First-principles data

S-doped 3C-SiC (F-43m) with 6.25% of the Si sites substituted (3.0×10²¹ cm⁻³), periodic array of neutral dopants, at the undoped r2SCAN lattice, site symmetry 3m, no spin-orbit coupling / LAK on r2SCAN geometries (remark: not checked against measurements; another form is close in energy, and other methods may prefer it; the conduction band edge is ill-defined) / energy shift on doping of the lowest component of the split conduction band minimum -1.167 eV / spectral weight carried by the lowest level arising from the conduction-band-edge splitting 8 % / E(2nd-lowest split CBM level, doped) − E_CBM(undoped) 0.081 eV / spectral weight of the second-lowest level of the split conduction band edge 65 % / doping-induced shift of the third-lowest CBM sublevel 1.986 eV / spectral weight of the third-lowest level into which the conduction band edge splits 9 %
GaAlAs2 (P-4m2) with a substitutional Cd concentration of 6.8×10²⁰/cm³ (6.25% of Ga lattice sites), ordered alloy, periodic array of neutral dopants, at the undoped r2SCAN lattice, no spin-orbit coupling / LAK on r2SCAN geometries (remark: not checked against measurements) / energy shift on doping of the lowest component of the split conduction band minimum 0.032 eV / spectral weight carried by the lowest level arising from the conduction-band-edge splitting 49 % / E(2nd-lowest split CBM level, doped) − E_CBM(undoped) 0.077 eV / spectral weight of the second-lowest level of the split conduction band edge 32 % / doping-induced shift of the third-lowest CBM sublevel 0.480 eV / spectral weight of the third-lowest level into which the conduction band edge splits 11 %